First-principles data

monoclinic TaBiBa2O6 (C2/m, #12) ((010) plane strained biaxially by +1.5%) was studied in r2SCAN (remark: doubtful), where its hole effective mass (harmonic mean over directions) equals 0.419 m0.